Calculated properties

Crystal	Space group	Case	Functional	Remark	Result
thermal ALD of NbSi2 on Si-terminated NbSi2(10-12) from Nb(N(CH3)2)5, then SiH3CH3	-	doses: 10 Pa for 2 s then 100 Pa for 10 s, with 5 s purges	a mean-field microkinetic model on RPBE//rev-vdW-DF2 (worse than guessing on published processes)	this model missed its lab check; growth from the precursor alone may be false; the model has no sink for the precursor's carbon, so any that stays limits growth; saturation is unsure, as dense layers rebuild the surface; no growth of NbSi2, with solid Nb6C5 favoured; that may be false, as this functional puts deposition too far uphill	net Nb growth per cycle at 100 °C 0.00 atoms/nm²; net Si growth per cycle at 100 °C 0.00 atoms/nm²; net Nb growth per cycle at 200 °C 0.00 atoms/nm²; net Si growth per cycle at 200 °C 0.00 atoms/nm²
IGZO (InGaZnO4)	P2/m, monoclinic	Pt_Ga, with its cations ordered, net spin 1 μB at charge +2 and 0 μB at charge +1	HSE06	such values missed their lab check	0 K emission peak width (FWHM) for capture of a CBM electron by the +2 charge state 0.47 eV
gaseous Mn(MeCp)(CO)3	-	name: tricarbonyl(methylcyclopentadienyl)manganese	ωB97M-V without VV10//ωB97X-D3(BJ)	not checked against measurements	isotropic static electronic polarizability 19.7 Å^3
monoclinic zirconium oxide	P21/c, monoclinic	N_i, charge 0, spin 1/2, about C1 symmetry, nucleus: Zr with 7 O at 2.05 to 2.35 Å and 1 N at 2.74 Å, 2.74 Å from the atom with the most spin	HSE06	this charge is never the stable one; the isotropic part is numerically unsure by about 3 MHz; the isotropic part lacks core polarization	isotropic component of the ⁹¹Zr hyperfine tensor 6.69 MHz
reaction HI* + O* → OH* + I* on Mo(111)	-	-	optB88-vdW//rev-vdW-DF2	not checked against measurements	surface reaction energy ΔE, each adsorbate in its own cell -1.88 eV
amorphous indium gallium zinc oxide with an atomic ratio of In:Ga:Zn = 5:1:6	-	Zn atom (bonded to 4 O; 3.81 Å from the defect) at an O vacancy (charge +2; the missing O was bonded to 1 In, 1 Ga and 2 Zn; nearest metals Zn at 2.0 Å, Ga at 2.1 Å, In at 2.3 Å, Zn at 2.8 Å and Zn at 3.0 Å)	LAK on r²SCAN geometries	such values missed their lab check; a learned potential made the glass; the sign means little, as η is near 1	⁶⁷Zn NQCC (C_Q) -21.8 MHz
amorphous indium gallium zinc oxide with an atomic ratio of In:Ga:Zn = 2:1:2	-	O atom (bonded to 2 Ga and 2 Zn; 3.48 Å from the defect) at interstitial H (charge -1; as a hydroxyl; nearest metals Zn at 2.5 Å, In at 2.6 Å, Ga at 2.6 Å, Zn at 2.6 Å and Zn at 2.7 Å)	r2SCAN	not checked against measurements; a learned potential made the glass; it may ionize in a larger cell; metals trap two of the electrons, and in HSE06 such forms are almost never as stable as charge +1; without the cell's charged background, about 0.2 eV higher per unit of positive charge; with the core hole its sign may differ	initial-state contribution to the O 1s binding energy shift from the average over O atoms in the defect-free film 0.68 eV; O 1s binding energy shift in the initial-state approximation, relative to the same atom without the defect 0.52 eV
decomposition of surface-bound CH3C(O)O to surface-bound CH2C(O)O and H on Ir(111) with 9.7 coadsorbed O atoms per nm²	-	1.03 nm² cell	RPBE//rev-vdW-DF2	the layer rearranges into a higher form than its reference, and a lower one may exist; the barrier may be too high, as the path starts above the reactants' lowest state; the search may have missed a lower arrangement of the layer	energy barrier for the surface reaction from the adsorbed initial state 2.23 eV; reverse barrier referenced to the products adsorbed separately 0.44 eV
amorphous In-Ga-Zn oxide (In:Ga:Zn = 2:1:1)	-	O atom (bonded to 2 In and 1 Ga; 2.68 Å from the defect) at interstitial H (charge -1; as H on metal; nearest metals Zn at 1.6 Å, In at 2.0 Å, In at 2.4 Å, Zn at 2.8 Å and Ga at 3.7 Å)	HSE06 on r²SCAN geometries	such values missed their lab check; a learned potential made the glass; usually not the lowest form at this charge; includes a lasting rearrangement of the glass	¹⁷O quadrupolar coupling constant C_Q 5.63 MHz
gaseous Hf(OiPr)	-	name: isopropoxohafnium	ωB97M-V without VV10//ωB97X-D3(BJ)	not checked against measurements	isotropic static electronic polarizability 19.8 Å^3
(101)-oriented α-cristobalite SiO2 with a single-silanol surface concentration of 4.9 × 10¹⁴ cm⁻²	-	O atom (in C7H11HfO2; bonded to C and Hf; accepting an H bond from O) of the adsorbed product of the step O-Hf(MeCp)2(OMe)* + H2O → O-Hf(MeCp)(OH)(OMe)* + MeCpH (earlier: Hf(MeCp)2Me(OMe) binds at O-H and loses Me as CH4), coverage 0.61 per nm²	PBEsol ΔSCF on r²SCAN+rVV10 geometries	not checked against measurements; the product may have lower forms	core-level O 1s binding-energy shift (relative to O bonded to C and Hf in gaseous Hf(MeCp)2Me(OMe)) 0.78 eV
free-standing (-111) slab of monoclinic (P21/c) HfO2 with 5 cation layers	-	in-plane lattice relaxed, with areas as cut, bare	PBEsol on r²SCAN+rVV10 geometries	not checked against measurements	surface energy per unit area (mean of both faces) 1.15 J m-2; relative energy with the bulk monoclinic (P21/c) phase set to zero 311.5 meV per cation; absolute vacuum-level difference between the two surfaces 0.00 eV
product complex for the gas-phase ligand-exchange reaction Ta(CH3O)5 + AlH3 → TaH(CH3O)4 + AlH2(CH3O)	-	singlet	ωB97X-D3(BJ)	-	interatomic distance R(Ta-O) for the bond cleaved during the reaction 2.15 Å; Mayer bond order of the Ta–O bond broken in the reaction 0.48; interatomic distance R(Al-H) for the bond cleaved during the reaction 2.94 Å; Mayer bond order of the Al–H bond broken in the reaction 0.00; Ta-H internuclear distance for the bond formed in going from reactants to products 1.82 Å; Ta-H MBO (bond formed on reaction) 0.99
nitrogen-containing SiO2 on the ±(0001) surfaces of 4H-SiC	-	Si atom (bonded to 1 H at 1.75 Å and 3 C at 1.82 to 1.86 Å; bonded to the added H; 6.0 Å into the 4H-SiC from the interface at the Si face (0001) of 4H-SiC) at interstitial H (charge +1; 4.5 Å into the 4H-SiC from the interface at the Si face (0001) of 4H-SiC) in a stack	HSE06 ΔSCF	atoms' shifts narrowly missed their lab check; one small model of the interface; the frozen core made Si's shifts 12% too large in test molecules	Si 2p CLS vs. the mean BE inside defect-free 4H-SiC 1.18 eV
amorphous Si3N4 film surface with NH2 and NH site densities of 4.3 and 4.3 nm⁻², respectively	-	(cyclopentadienyl)tris(dimethylamido)hafnium adsorbed on a full inhibitor layer of hexafluoroacetylacetone (enol) (bound by Hhfac + NH2* → C5HO2F6* + NH3; 1.7 per nm²), 1.16 nm² cell, gas at 10 Pa	transition-state theory on HSE06-D3(BJ)//r²SCAN+rVV10	not checked against measurements; one patch of a glass that a learned potential made; the slab has a lower form; with estimated vibrations	log10 of the fractional coverage of physisorbed or chemisorbed intact molecules in equilibrium with the gas at 250 °C, not counting reactions -10.3
perovskite-type SrTiO3/LaScO3 superlattice with (111) interfaces	-	1 and 1 cation planes in turn, stress-free, space group Pc, pseudocubic axes a ≤ b ≤ c	LDA	not checked against measurements; omits the quantum motion that keeps real SrTiO3 non-polar	average a-axis polar displacement of titanium atoms 0.010 Å; average Ti polar off-centering along b 0.006 Å; average c-axis polar displacement of titanium atoms 0.006 Å
oxygen atom at a regular site near the amorphous Al2O3/amorphous InGaZn4O7 interface	-	0.2 Å into the amorphous Al2O3 from interface 1, total charge +1, reaction: O-H → H on another O, sought towards the channel's middle	HISS	one path at one site in one model; the reactants have a lower arrangement; not checked against measurements	activation barrier in the forward direction 1.10 eV; reaction energy (negative = exothermic) -0.28 eV
bare C54-phase TiSi2(001)	-	N atom (bonded to 3 Si) of intact adsorbed trisilylamine, coverage 0.64 per nm²	r²SCAN ΔSCF on r²SCAN+rVV10 geometries	not checked against measurements; the thin slab distorts; the surface is metastable, as it has a lower form; at best metastable, as a reacted form is lower; a bond of the surface opens	XPS chemical shift of N 1s vs. N bonded to 3 Si in SiH3(NSi2H6)(g) (adsorbate-free surface work function added) -2.17 eV; initial-state (IS) shift of the N 1s core-electron binding energy from that of N attached to 3 Si in gaseous SiH3(NSi2H6), corrected by adding the adsorbate-free surface's work function 0.10 eV; screening contribution ΔE_scr to the N 1s XPS shift from N with 3 Si nearest neighbours in SiH3(NSi2H6) vapour, after adding the surface's pre-adsorption work function -2.27 eV
amorphous indium gallium zinc oxide with an atomic ratio of In:Ga:Zn = 1:4:1	-	In atom (neighbours O at 2.17, 2.19, 2.21, 2.29, 2.29 and 2.34 Å; nearest metal Ga at 3.18 Å; 2.3 Å from the defect) at an O vacancy holding one H (charge 0; as H on metal; the missing O was bonded to 1 In, 2 Ga and 1 Zn; nearest metals Ga at 1.8 Å, Zn at 2.1 Å, In at 2.3 Å, Ga at 2.5 Å and Ga at 3.5 Å)	HSE06 on r²SCAN geometries	not checked against measurements; a learned potential made the glass; it may ionize in a larger cell; this method's Ga and In couplings were 30 to 70% too small in two measured radicals; the isotropic part lacks core polarization; this form is never the stable one in HSE06	isotropic hyperfine interaction with the indium-115 nucleus 239 MHz; weakest principal hyperfine coupling to the indium-115 nucleus 236 MHz; intermediate-magnitude principal value of the ¹¹⁵In hyperfine tensor 236 MHz; ¹¹⁵In hyperfine interaction along the principal axis of strongest coupling 243 MHz
amorphous indium gallium zinc oxide with an atomic ratio of In:Ga:Zn = 1:1:4	-	In atom (with a share of the trapped electrons; neighbours O at 2.06, 2.21, 2.29 and 2.31 Å; nearest metal Zn at 2.61 Å; 2.68 Å from the defect) at interstitial H (charge -1; as a hydroxyl; nearest metals Zn at 2.4 Å, Zn at 2.6 Å, Zn at 2.6 Å, Ga at 2.7 Å and In at 2.7 Å)	r2SCAN	such values missed their lab check, which had only other elements; a learned potential made the glass; the structure isn't a minimum in HSE06; it may ionize in a larger cell; metals trap two of the electrons, and in HSE06 such forms are almost never as stable as charge +1	QCC C_Q for In-115 -351 MHz; electric-field-gradient (EFG) asymmetry η 0.38
amorphous indium gallium zinc oxide with an atomic ratio of In:Ga:Zn = 1:3:2	-	O atom (bonded to 2 Ga and 2 Zn; 3.98 Å from the defect) at an O vacancy holding two H (charge +2; as one H on metal and a hydroxyl; the missing O was bonded to 1 In, 1 Ga and 2 Zn; nearest metals Ga at 1.7 Å, Zn at 2.1 Å, Zn at 2.3 Å, In at 2.8 Å and Ga at 3.5 Å)	r2SCAN	not checked against measurements; a learned potential made the glass; without the cell's charged background, about 0.2 eV higher per unit of positive charge; with the core hole its sign may differ	initial-state contribution to the O 1s binding energy shift from the average over O atoms in the defect-free film 0.20 eV; O 1s binding energy shift in the initial-state approximation, relative to the same atom without the defect 0.28 eV
Ru(acac)3 adsorbed on the Ru(10-11) surface	-	acac: acetylacetonate	rev-vdW-DF2	this method missed its lab check on binding energies; close to its periodic image, so may depend on the cell's size	adsorption Gibbs free energy ΔG_ads(T, p) at T = 200 °C and p = 10 Pa, harmonic approximation -3.74 eV; adsorption Gibbs free energy ΔG_ads(T, p) at T = 300 °C and p = 10 Pa, harmonic approximation -3.32 eV; adsorption Gibbs free energy ΔG_ads(T, p) at T = 400 °C and p = 10 Pa, harmonic approximation -2.91 eV
bixbyite yttrium(III) oxide	-	O_i, charge -2, atom: Y with 7 O at 2.22 to 2.51 Å, 2.2 Å from the defect	r²SCAN ΔSCF	such values missed their lab check, which had only other elements	Y 3d binding energy shift with respect to the corresponding site in the pristine bulk -0.74 eV; ΔEB(Y 3d) relative to the perfect-crystal Y site average -0.76 eV; initial-state component of the yttrium 3d XPS chemical shift, referenced to the same crystallographic site in the defect-free host -0.71 eV; final-state contribution to the Y 3d core-level shift relative to the same site in the perfect crystal -0.03 eV
gas-phase dissociative ionization e⁻ + LaH(NHMe)2 → La(NHMe)2 + H⁺ + 2 e⁻	-	-	r²SCAN-D4//ωB97X-D3(BJ)	not checked against measurements	Eth (thermochemical, 0 K) 16.43 eV